First-principles data

When the reaction GeH2(g) → GeH2* (addition to dangling bonds; the Ge atom bridges the two sites) at neighbouring atoms of two dimers in one row (bare Ge and bare Ge) on bare Ge(001)-2×1 surface (2.56 nm² cell) is calculated with r2SCAN+rVV10 (remark: this method missed its lab check on barriers; no saddle was found), the activation barrier (from the start of the path) is 0.00 eV.
When the reaction O-In(acac)2* + H2O → O-In(OH)(acac)* + Hacac (co-reactant's ligand exchange; following O-H* + In(acac)3 → O-In(acac)2* + Hacac; the grafted In is bonded to two O of the surface) on a-InGaZnO4 surface, OH coverage 6.9 nm⁻² (1.16 nm² cell) is calculated with rev-vdW-DF2//r2SCAN+rVV10 (remark: r2SCAN+rVV10 missed its lab check on barriers; a higher saddle may lie on the way; one patch of a glass that a learned potential made), the activation barrier (from the adsorbed state) is 1.04 eV, the transition-state energy (relative to the separated reactants) is 0.14 eV, the reverse barrier (from an intermediate) is 0.14 eV and the overall barrier (largest rise from any state to a later one, desorption included) is 1.97 eV.